Relaxed structures from a DFT study of interstitial O near the interface of amorphous Al2O3 on amorphous In3GaZn2O8

They can include metastable forms and reference structures, such as a clean host or a free molecule. Learned potentials proposed many of the starting structures, and made any amorphous part.

A periodic cell (Al52Ga10In30O159Zn20, charge +2), relaxed in HSE06:
271
Lattice="11 0 0 0 11 0 0 0 26.1985" pbc="T T T"
O 7.524 9.462 0.235
O 0.319 10.055 0.192
In 8.218 3.54 0.355
O 5.404 7.125 0.359
In 2.545 3.698 0.622
Zn 3.623 0.315 0.734
Zn 6.955 0.249 0.765
O 9.189 5.188 0.97
Ga 5.676 5.278 0.962
In 9.384 9.107 1.037
O 6.013 3.233 1.09
In 3.41 7.432 1.097
O 1.285 7.708 1.136
O 3.821 5.185 1.391
In 0.06 6.006 1.385
Zn 0.035 2.382 1.603
O 9.162 2.265 1.658
O 3.249 9.652 1.714
O 3.277 2.013 1.893
Zn 1.313 9.732 1.937
O 1.023 3.93 2.275
O 9.428 7.487 2.336
O 5.841 0.164 2.362
O 8.819 10.537 2.496
O 0.842 0.771 2.571
O 6.486 5.716 2.632
In 5.341 2.153 2.719
Zn 8.424 5.735 2.679
O 3.898 7.225 3.133
Zn 4.021 5.11 3.394
Ga 10.267 0.075 3.481
Ga 2.32 1.534 3.468
Zn 8.827 2.715 3.481
O 0.516 6.465 3.577
O 0.182 9.421 3.584
In 4.181 9.428 3.563
O 7.124 1.968 3.933
O 9.375 4.494 3.989
Ga 10.156 7.713 4.034
O 6.07 8.953 4.143
In 7.192 10.712 4.065
O 4.675 3.469 4.165
O 3.502 0.334 4.263
In 0.577 4.396 4.3
Zn 2.266 7.05 4.254
In 6.311 6.897 4.442
O 10.022 1.508 4.569
O 2.583 5.215 4.822
O 1.724 2.533 4.913
O 8.439 7.105 4.878
O 2.803 8.694 5.153
Zn 1.055 9.482 5.353
O 8.805 10.172 5.416
In 6.253 2.862 5.612
O 6.769 4.978 5.635
O 10.721 8.074 5.838
Zn 4.307 0.485 6.002
O 6.34 0.513 5.995
In 8.863 4.978 6.015
O 4.95 6.909 6.033
In 3.048 3.831 6.217
O 0.009 4.81 6.285
In 9.082 1.021 6.368
Zn 1.071 1.575 6.557
O 4.464 2.344 6.623
In 8.736 8.373 6.632
O 8.058 2.939 6.752
O 1.053 10.632 6.851
Zn 0.237 6.555 7.033
In 3.75 8.22 6.997
Zn 5.683 5.541 7.155
O 4.272 10.232 7.54
O 10.479 1.925 7.584
O 9.231 6.434 7.591
O 7.056 8.76 7.718
O 2.058 2.803 7.795
O 1.636 7.746 7.833
O 4.119 4.645 8.031
In 6.375 10.752 8.001
Ga 0.84 9.45 8.206
O 8.36 0.392 8.292
In 4.04 2.501 8.703
In 8.018 2.464 8.819
O 6.54 5.723 8.869
O 10.124 9.173 8.898
O 6.045 1.794 9.044
O 4.215 7.857 9.05
In 0.329 3.066 9.06
Zn 8.526 5.602 9.234
In 6.425 7.821 9.442
O 9.342 3.86 9.616
In 3.858 9.988 9.713
Zn 2.119 7.473 9.778
O 1.744 9.649 9.812
O 3.295 0.983 9.884
In 4.628 5.368 9.975
O 5.966 9.878 10.083
In 9.39 10.907 10.056
O 10.849 1.355 10.413
O 8.395 7.247 10.402
Ga 10.064 8.024 10.413
O 1.619 3.809 10.504
Zn 1.568 0.504 10.645
O 0.405 6.852 10.628
O 4.504 3.375 10.682
O 8.106 1.431 10.827
Zn 6.101 2.141 11.124
O 3.056 6.36 11.065
O 5.856 6.585 11.243
Ga 2.917 2.945 11.587
O 9.825 9.466 11.611
In 9.464 2.54 11.875
In 1.256 5.374 11.926
O 3.684 9.508 11.923
O 7.321 3.56 12.148
Zn 5.636 10.302 12.056
Zn 7.511 7.243 12.163
O 2.159 1.417 12.293
In 4.391 7.513 12.309
O 10.525 4.086 12.572
O 5.598 1.091 12.675
O 2.89 4.228 12.889
O 6.196 8.65 12.874
O 6.938 4.428 13.157
O 10.197 1.26 13.424
Ga 9.959 8.995 13.408
Ga 1.014 1.453 13.697
O 8.617 7.707 13.663
In 2.554 9.479 13.695
O 0.669 8.425 13.788
O 0.782 5.697 14.031
O 3.406 7.551 14.044
O 5.942 3.84 14.126
Al 10.914 4.212 14.277
Ga 6.199 1.409 14.353
Zn 3.803 4.461 14.453
O 7.84 2.262 14.644
O 1.51 10.98 14.63
In 7.101 8.808 14.725
O 1 2.92 14.787
Al 7.741 4.002 14.912
Al 0.778 7.119 14.991
O 9.436 9.921 14.955
O 6.5 10.708 15.097
O 9.489 4.311 15.329
In 9.378 1.037 15.391
O 7.354 5.624 15.594
O 3.187 9.402 15.767
O 4.121 5.796 15.884
Al 3.683 7.662 15.887
O 5.375 1.685 16.047
O 10.295 7.331 15.951
O 5.697 7.72 15.998
O 1.988 6.905 16.215
O 3.09 3.599 16.277
Al 8.799 6.457 16.342
Al 1.974 10.552 16.348
Al 9.865 9.022 16.446
Al 5.778 5.896 16.479
Al 1.324 2.683 16.59
O 8.185 8.235 16.74
O 10.537 2.107 16.814
Al 2.42 5.255 16.762
Al 6.314 0.305 16.852
O 2.183 1.19 16.905
O 8.158 0.326 16.991
Al 4.573 2.911 17.042
O 0.741 4.406 17.007
O 0.398 9.779 16.973
Al 9.907 3.79 17.239
O 5.771 4.219 17.25
O 5.598 9.841 17.548
O 8.176 3.065 17.554
Al 6.535 8.258 17.59
O 8.998 5.356 17.704
O 3.92 7.743 17.915
O 6.64 6.406 18.029
Al 7.336 4.539 18.105
O 2.648 10.282 18.224
Al 8.111 1.483 18.314
Al 4.127 9.406 18.402
O 4.109 2.183 18.537
O 2.612 5.36 18.509
O 6.424 1.116 18.632
Al 0.921 9.658 18.718
Al 2.563 1.181 18.769
O 1.464 2.652 18.773
O 10.239 3.578 19.108
Al 1.158 4.432 19.131
Al 2.821 6.996 19.099
O 1.418 8.045 19.248
O 10.202 9.146 19.241
O 6.831 8.483 19.32
O 0.815 0.291 19.515
O 9.324 1.014 19.481
Al 10.906 1.942 19.481
O 0.114 5.824 19.479
Al 7.248 6.788 19.769
Al 5.128 1.591 19.892
O 7.546 4.731 19.864
Al 9.488 5.091 19.893
Al 10.698 7.491 19.936
O 8.961 6.85 20.058
O 4.516 9.405 20.148
Al 9.448 10.394 20.228
O 3.404 0.859 20.416
Al 6.294 9.733 20.484
O 3.524 6.758 20.708
O 1.842 4.323 20.923
O 5.922 2.863 20.957
O 6.011 6.345 20.951
O 7.967 10.078 21.016
O 5.819 0.406 21.129
O 0.419 1.96 21.234
Al 6.2 4.598 21.311
Al 0.887 0.25 21.433
Al 3.662 10.364 21.429
O 1.943 9.834 21.477
O 9.863 4.667 21.594
Al 2.925 5.464 21.718
O 0.114 7.476 21.659
O 10.347 10.472 21.72
Al 4.908 7.48 21.796
Al 1.333 3.116 22.096
O 6.164 8.776 22.063
Al 6.571 1.677 22.227
O 4.353 4.559 22.282
Al 1.65 8.187 22.396
Al 0.083 5.789 22.511
O 3.532 8.456 22.611
O 8.196 2.33 22.666
Al 7.6 9.596 22.67
O 7.194 4.846 22.825
O 1.858 6.337 22.818
O 2.707 2.397 22.99
Al 8.855 4.152 22.966
O 4.02 10.978 23.154
O 0.617 4.076 23.338
O 0.987 0.425 23.381
Al 10.445 10.033 23.411
O 7.042 0.104 23.499
Al 4.127 3.303 23.479
O 8.989 8.918 23.49
O 5.566 2.285 23.636
O 5.072 6.739 23.574
O 9.748 5.885 23.731
Al 2.636 0.817 23.804
O 0.727 8.846 23.867
Al 6.48 5.824 24.125
Al 8.575 1.564 24.236
Al 4.075 8.065 24.234
Al 5.413 10.911 24.272
Al 9.196 7.378 24.403
O 9.833 0.351 24.556
O 9.354 3.36 24.601
O 7.478 7.151 24.788
O 5.325 9.209 24.817
Al 0.081 3.813 24.967
Al 0.541 0.579 25.336
O 3.981 3.353 25.259
O 2.759 8.005 25.346
O 2.361 0.51 25.477
Al 5.669 2.592 25.541
O 6.43 4.662 25.459
O 7.444 1.82 25.596
Al 0.962 8.401 25.616
O 5.18 0.79 25.802
O 0.517 2.3 25.848
O 10.218 7.753 25.775
Al 6.483 8.257 25.775
O 0.994 4.921 25.982

A periodic cell (Al52Ga10In30O159Zn20, charge -1, net moment 1 μB), relaxed in HSE06:
271
Lattice="11 0 0 0 11 0 0 0 26.1985" pbc="T T T"
O 7.543 9.471 0.229
O 0.311 10.054 0.204
In 8.222 3.527 0.403
In 2.575 3.773 0.649
O 5.525 7.19 0.586
Zn 6.938 0.225 0.816
Zn 3.585 0.354 0.774
O 9.23 5.164 1.029
Ga 5.737 5.313 1.037
O 5.987 3.2 1.122
In 3.465 7.479 1.099
O 1.316 7.719 1.131
In 9.385 9.101 1.065
O 3.865 5.24 1.401
In 0.083 6.03 1.402
Zn 0.041 2.446 1.607
O 9.174 2.267 1.714
O 3.256 9.684 1.739
O 3.279 2.057 1.894
Zn 1.324 9.72 1.953
O 1.044 3.995 2.259
O 5.838 0.144 2.415
O 9.477 7.492 2.362
O 0.848 0.825 2.552
O 8.837 10.51 2.56
O 6.526 5.695 2.732
Zn 8.465 5.739 2.737
In 5.347 2.139 2.758
O 3.913 7.283 3.147
Zn 4.134 5.198 3.42
Ga 10.309 0.12 3.472
Ga 2.324 1.583 3.462
Zn 8.868 2.716 3.556
O 0.565 6.521 3.587
O 0.23 9.472 3.614
In 4.245 9.473 3.579
O 7.145 1.986 3.932
O 9.434 4.504 4.03
O 4.739 3.526 4.132
Ga 10.187 7.751 4.09
O 6.125 8.974 4.172
In 7.241 10.744 4.16
O 3.49 0.377 4.257
In 0.642 4.463 4.296
Zn 2.305 7.124 4.289
O 9.992 1.464 4.621
In 6.434 6.948 4.569
O 2.668 5.292 4.816
O 1.745 2.608 4.876
O 8.522 7.208 4.933
O 2.914 8.736 5.203
Zn 1.153 9.524 5.385
In 6.263 2.92 5.603
O 8.75 10.217 5.638
O 6.848 5.034 5.661
O 6.265 0.573 5.946
O 10.821 8.134 5.851
Zn 4.239 0.589 6.026
In 8.958 4.923 6.08
O 5.161 7.013 6.242
In 3.014 3.976 6.29
O 0.129 4.9 6.267
In 9.131 1.054 6.549
Zn 1.166 1.611 6.528
O 4.439 2.471 6.584
O 8.061 2.957 6.741
In 8.87 8.442 6.831
O 1.165 10.677 6.888
Zn 0.331 6.624 7.051
In 3.866 8.32 7.098
Zn 5.835 5.528 7.273
O 10.582 2.12 7.397
O 9.281 6.448 7.539
O 4.258 10.375 7.572
O 2.073 2.86 7.79
O 1.768 7.77 7.843
O 7.139 8.883 7.918
In 6.396 10.912 7.944
O 4.119 4.794 8.046
Ga 0.916 9.469 8.231
O 8.321 0.624 8.514
In 3.961 2.592 8.692
O 10.201 9.015 8.708
O 5.933 1.867 8.89
In 7.799 2.85 8.895
O 6.766 4.928 8.917
In 0.235 2.963 9.136
Zn 8.618 5.694 9.201
O 4.248 8.103 9.177
O 9.434 3.98 9.483
Zn 2.306 7.436 9.783
In 6.63 8.38 9.825
In 3.844 10.136 9.819
O 1.786 9.646 9.876
O 3.199 1.13 10.009
In 4.854 5.311 9.98
O 5.88 10.394 10.03
O 10.742 1.203 10.228
O 8.557 7.28 10.346
O 1.644 3.7 10.449
Ga 10.226 8.107 10.357
In 9.007 0.143 10.483
O 0.555 6.887 10.647
Zn 1.373 0.424 10.678
O 4.536 3.361 10.69
Zn 5.877 1.792 10.907
O 7.887 1.922 10.977
O 5.967 6.818 10.969
O 3.199 6.226 11.064
Ga 2.909 2.752 11.513
O 10.117 9.565 11.547
O 7.388 9.844 11.477
In 1.275 5.246 11.856
Zn 7.821 6.563 12.023
O 4.066 9.406 12.155
O 2.075 1.26 12.299
In 4.431 7.272 12.395
In 8.88 2.908 12.496
O 10.612 3.972 12.615
O 5.34 1.286 12.691
O 7.764 4.719 12.652
Zn 5.773 10.414 12.663
O 2.772 4.038 12.842
Ga 9.991 9.047 13.325
O 10.102 1.25 13.374
O 8.622 7.792 13.367
O 6.084 6.691 13.539
Ga 0.905 1.386 13.66
In 2.592 9.421 13.703
O 0.666 8.391 13.806
Al 6.713 5.088 13.964
O 0.905 5.633 14.036
O 3.307 7.474 14.087
Ga 5.979 2.131 14.17
O 7.789 2.187 14.224
O 5.479 3.901 14.276
Al 0.009 4.172 14.302
Zn 3.582 4.324 14.469
O 6.266 10.114 14.585
O 1.474 10.908 14.599
In 7.086 8.203 14.687
O 1.009 2.817 14.811
O 9.497 9.917 14.899
Al 0.778 7.064 14.969
In 9.192 1.015 15.27
O 9.704 4.348 15.476
O 7.311 5.664 15.559
O 10.173 7.185 15.838
O 3.127 9.33 15.811
O 5.318 1.509 15.852
Al 3.612 7.568 15.933
O 4.025 5.718 15.99
Al 9.012 5.847 16.111
O 5.582 7.617 16.119
Al 6.131 10.926 16.162
O 3.061 3.465 16.321
O 1.89 6.825 16.295
Al 9.782 8.894 16.323
Al 1.86 10.455 16.309
Al 1.271 2.572 16.592
Al 5.71 5.824 16.588
O 7.771 0.349 16.734
O 8.084 8.426 16.667
O 10.45 1.968 16.766
Al 2.401 5.15 16.794
O 2.117 1.073 16.907
Al 4.595 2.771 16.953
O 0.32 9.64 16.959
O 0.754 4.264 17.118
Al 9.801 3.568 17.288
O 5.726 4.122 17.308
O 5.515 9.829 17.413
Al 6.556 8.256 17.563
O 8.907 5.153 17.738
O 8.055 2.84 17.777
O 3.828 7.71 17.936
O 6.607 6.368 18.078
Al 7.276 4.383 18.175
Al 7.893 1.181 18.298
O 2.59 10.21 18.271
O 4.241 1.941 18.444
Al 4.094 9.371 18.352
O 2.58 5.269 18.538
Al 2.567 1.08 18.733
Al 0.829 9.579 18.701
O 1.462 2.522 18.808
Al 2.688 6.937 19.019
O 10.226 3.462 19.145
Al 1.096 4.332 19.094
O 6.487 0.59 19.2
O 1.313 7.977 19.226
O 9.31 0.843 19.319
O 6.827 8.533 19.301
O 10.134 9.063 19.285
Al 10.874 1.818 19.481
O 0.051 5.741 19.466
O 0.762 0.175 19.558
Al 7.204 6.794 19.756
O 7.472 4.686 19.927
Al 9.429 5.012 19.89
Al 10.642 7.416 19.937
Al 5.079 1.518 19.985
O 8.913 6.782 20.064
O 4.526 9.356 20.154
Al 6.365 9.997 20.315
Al 9.458 10.341 20.256
O 3.345 0.871 20.42
O 3.422 6.777 20.608
O 1.816 4.299 20.925
O 5.92 6.387 20.922
O 5.876 2.821 20.991
O 7.959 10.22 21.087
O 0.416 1.89 21.246
Al 6.121 4.622 21.338
Al 4.816 7.766 21.334
Al 0.924 0.184 21.445
O 5.552 0.358 21.405
Al 3.769 10.463 21.494
O 9.818 4.625 21.604
O 0.118 7.427 21.648
O 2.046 9.824 21.553
Al 2.918 5.48 21.674
O 10.386 10.401 21.733
O 6.153 8.794 21.991
Al 1.323 3.08 22.088
O 4.335 4.559 22.234
Al 6.492 1.673 22.314
Al 1.669 8.151 22.397
Al 0.076 5.743 22.504
O 3.593 8.306 22.591
O 8.144 2.296 22.695
Al 7.534 9.59 22.672
O 7.155 4.844 22.846
O 1.853 6.299 22.816
O 2.713 2.402 23.017
Al 8.803 4.11 22.965
O 0.592 4.034 23.331
O 3.944 10.919 23.298
O 0.968 0.412 23.429
Al 10.427 10.011 23.43
Al 4.107 3.368 23.515
O 8.955 8.911 23.477
O 7 0.092 23.569
O 5.551 2.359 23.696
O 9.767 5.879 23.741
Al 2.601 0.841 23.875
O 0.714 8.811 23.862
O 4.979 6.471 24.046
Al 6.513 5.775 24.226
Al 4.108 7.928 24.216
Al 8.527 1.53 24.267
Al 5.38 10.823 24.341
Al 9.215 7.379 24.4
O 9.797 0.327 24.568
O 9.31 3.36 24.602
O 7.516 7.13 24.823
O 5.347 9.12 24.811
Al 0.042 3.826 24.966
O 3.982 3.381 25.295
O 2.782 8.05 25.346
Al 0.492 0.593 25.364
O 2.307 0.59 25.549
Al 5.654 2.569 25.593
O 6.567 4.65 25.585
Al 0.98 8.403 25.619
O 7.433 1.791 25.65
O 5.157 0.761 25.832
O 10.228 7.759 25.782
Al 6.51 8.224 25.803
O 0.418 2.31 25.85
O 0.991 4.926 25.965

A periodic cell (Al52Ga10In30O159Zn20, charge -1, net moment 1 μB), relaxed in HSE06:
271
Lattice="11 0 0 0 11 0 0 0 26.1985" pbc="T T T"
O 7.55 9.472 0.228
O 0.336 10.064 0.196
In 8.248 3.532 0.387
O 5.54 7.19 0.607
In 2.584 3.749 0.651
Zn 6.954 0.233 0.804
Zn 3.614 0.338 0.767
O 9.249 5.167 1.027
Ga 5.745 5.305 1.037
O 5.998 3.196 1.125
In 3.47 7.464 1.09
O 1.318 7.715 1.13
In 9.392 9.095 1.063
O 3.873 5.222 1.406
In 0.102 6.016 1.407
Zn 0.056 2.415 1.609
O 9.184 2.263 1.702
O 3.27 9.672 1.738
O 3.298 2.034 1.91
Zn 1.333 9.722 1.946
O 1.056 3.967 2.266
O 5.859 0.131 2.411
O 9.468 7.489 2.373
O 0.865 0.796 2.568
O 8.85 10.505 2.555
O 6.535 5.67 2.735
Zn 8.475 5.725 2.732
In 5.361 2.128 2.757
O 3.909 7.258 3.142
Zn 4.12 5.165 3.42
Ga 10.316 0.09 3.49
Ga 2.347 1.544 3.476
Zn 8.865 2.706 3.538
O 0.559 6.49 3.588
O 0.237 9.442 3.614
In 4.248 9.436 3.576
O 7.151 1.958 3.942
O 9.434 4.487 4.028
Ga 10.19 7.728 4.092
O 4.732 3.497 4.159
O 6.124 8.941 4.188
In 7.247 10.709 4.154
O 3.522 0.342 4.276
In 0.636 4.424 4.306
Zn 2.301 7.083 4.277
O 10.013 1.471 4.605
In 6.428 6.905 4.563
O 2.655 5.251 4.82
O 1.759 2.569 4.89
O 8.525 7.158 4.952
O 2.906 8.692 5.198
Zn 1.152 9.486 5.378
In 6.284 2.886 5.611
O 8.804 10.183 5.585
O 6.854 4.997 5.655
O 10.819 8.094 5.863
Zn 4.316 0.511 6.036
O 6.341 0.52 5.997
In 8.95 4.939 6.079
O 5.126 6.917 6.208
In 3.061 3.894 6.253
O 0.104 4.862 6.277
In 9.126 1.048 6.495
Zn 1.157 1.575 6.544
O 4.481 2.395 6.602
O 8.079 2.941 6.74
In 8.862 8.411 6.81
O 1.151 10.641 6.87
Zn 0.33 6.578 7.071
In 3.846 8.23 7.071
Zn 5.836 5.474 7.28
O 10.577 2.055 7.444
O 9.297 6.431 7.6
O 4.319 10.265 7.562
O 2.094 2.817 7.783
O 1.739 7.745 7.859
O 7.135 8.778 7.897
O 4.119 4.715 8.031
In 6.423 10.797 8.014
Ga 0.878 9.45 8.216
O 8.343 0.575 8.438
In 3.983 2.509 8.697
O 10.134 9.104 8.753
In 7.782 2.826 8.871
O 6.77 4.85 8.884
O 5.958 1.753 8.958
In 0.289 3.011 9.113
O 4.334 7.959 9.115
Zn 8.592 5.632 9.254
O 9.428 3.913 9.55
In 6.511 8.103 9.747
O 1.78 9.608 9.82
In 3.906 10.007 9.78
O 3.313 0.978 9.915
Zn 2.187 7.517 9.851
In 4.672 5.284 9.98
O 10.933 1.242 10.24
O 6.019 10.108 10.178
In 9.243 0.165 10.253
Ga 10.06 8.089 10.346
O 1.682 3.822 10.416
O 8.426 7.224 10.409
Zn 1.578 0.44 10.644
O 4.5 3.317 10.696
O 0.423 6.935 10.651
O 7.966 1.761 10.939
Zn 5.909 1.808 10.95
O 5.922 6.561 11.001
O 3.119 6.335 11.068
O 9.788 9.549 11.531
Ga 2.876 2.924 11.586
In 1.248 5.362 11.867
O 3.67 9.43 11.932
Zn 7.673 6.517 12.218
O 2.096 1.398 12.276
Zn 5.516 10.284 12.328
In 8.974 2.88 12.352
In 4.501 7.337 12.414
O 5.399 1.122 12.637
O 10.687 3.953 12.563
O 7.796 4.597 12.625
O 6.182 8.592 12.752
O 2.773 4.212 12.866
Ga 9.895 8.999 13.328
O 10.071 1.31 13.39
O 5.822 5.883 13.491
O 8.634 7.652 13.536
Ga 0.894 1.457 13.631
In 2.492 9.431 13.645
O 0.594 8.432 13.786
O 0.797 5.732 13.986
O 3.319 7.536 14.049
Al 6.909 4.362 14.12
Ga 5.997 1.665 14.289
O 7.739 2.466 14.284
Al 0.004 4.221 14.262
O 5.42 3.466 14.384
Zn 3.756 4.383 14.418
In 7.083 8.656 14.598
O 1.45 10.973 14.555
O 1.014 2.881 14.784
O 6.474 10.676 14.77
O 9.42 9.968 14.854
Al 0.72 7.117 14.982
In 9.155 1.124 15.284
O 9.706 4.419 15.431
O 7.282 5.494 15.517
O 3.092 9.375 15.763
O 4.05 5.767 15.933
O 10.161 7.261 15.888
Al 3.617 7.621 15.867
Al 8.97 5.916 16.034
O 5.641 7.677 15.954
O 5.343 1.519 16.111
O 1.901 6.858 16.242
O 3.043 3.521 16.332
Al 9.754 8.981 16.315
Al 1.856 10.525 16.264
Al 6.252 0.069 16.471
Al 5.746 5.87 16.477
Al 1.285 2.639 16.563
O 8.053 8.541 16.626
O 10.454 2.056 16.741
Al 2.418 5.194 16.752
O 7.946 0.409 16.891
O 2.103 1.129 16.9
O 0.308 9.725 16.927
Al 4.588 2.868 16.98
O 0.745 4.326 17.103
Al 9.837 3.671 17.266
O 5.705 4.216 17.333
O 5.522 9.817 17.446
Al 6.552 8.269 17.517
O 8.923 5.246 17.692
O 8.075 2.94 17.777
O 3.848 7.745 17.882
O 6.622 6.448 18.001
Al 7.284 4.483 18.123
Al 4.082 9.397 18.349
O 2.602 10.269 18.257
Al 7.961 1.321 18.392
O 4.203 2.064 18.495
O 2.586 5.321 18.501
Al 2.571 1.146 18.726
Al 0.837 9.649 18.667
O 1.465 2.583 18.816
Al 2.695 6.984 18.976
O 10.241 3.537 19.137
Al 1.108 4.393 19.07
O 6.484 0.666 19.15
O 1.327 8.04 19.182
O 6.833 8.568 19.276
O 10.149 9.134 19.27
O 9.335 0.96 19.426
Al 10.902 1.9 19.512
O 0.074 5.804 19.462
O 0.773 0.23 19.557
Al 7.217 6.84 19.722
O 7.478 4.777 19.887
Al 9.446 5.079 19.871
Al 10.659 7.48 19.913
Al 5.075 1.589 19.98
O 8.929 6.846 20.045
O 4.531 9.396 20.145
Al 6.379 10.036 20.28
Al 9.488 10.403 20.261
O 3.344 0.914 20.429
O 3.424 6.828 20.573
O 1.833 4.346 20.914
O 5.928 6.438 20.898
O 5.907 2.874 20.985
O 7.971 10.255 21.059
O 0.447 1.933 21.267
Al 6.14 4.676 21.316
Al 4.822 7.814 21.303
Al 0.952 0.222 21.443
O 5.574 0.408 21.375
Al 3.787 10.512 21.48
O 9.826 4.671 21.586
Al 2.934 5.53 21.648
O 0.136 7.477 21.628
O 2.071 9.856 21.557
O 10.41 10.439 21.739
O 6.155 8.841 21.978
Al 1.361 3.128 22.085
O 4.35 4.609 22.222
Al 6.507 1.718 22.305
Al 1.686 8.184 22.387
Al 0.087 5.784 22.48
O 3.61 8.306 22.59
Al 7.548 9.621 22.643
O 8.164 2.326 22.688
O 7.171 4.879 22.834
O 1.862 6.332 22.798
O 2.742 2.445 23.022
Al 8.827 4.148 22.956
O 0.604 4.07 23.323
O 3.973 10.949 23.285
O 1.002 0.44 23.437
Al 10.439 10.025 23.426
Al 4.132 3.42 23.514
O 8.961 8.932 23.461
O 7.016 0.115 23.556
O 5.572 2.403 23.689
O 9.778 5.91 23.723
Al 2.635 0.879 23.874
O 0.727 8.831 23.859
O 4.983 6.463 24.095
Al 6.528 5.782 24.23
Al 4.114 7.926 24.214
Al 8.545 1.545 24.252
Al 5.402 10.822 24.332
Al 9.218 7.403 24.388
O 9.817 0.342 24.559
O 9.332 3.383 24.595
O 7.526 7.14 24.824
O 5.351 9.122 24.813
Al 0.068 3.835 24.958
Al 0.523 0.601 25.346
O 4 3.395 25.299
O 2.788 8.053 25.346
O 2.341 0.613 25.549
O 7.453 1.802 25.639
Al 5.673 2.579 25.585
O 6.588 4.651 25.588
Al 0.987 8.412 25.614
O 5.181 0.767 25.822
O 0.441 2.318 25.848
O 10.231 7.778 25.773
Al 6.513 8.225 25.806
O 1.013 4.926 25.972
